According to HSE06, Gd on the Bi site in rhombohedral bismuth(III) telluride (R3̄m) has a minimum Gd–Te interatomic distance in charge state 0 of 3.12 Å and a gadolinium displacement from the lattice site in the 0 charge state of 0.15 Å.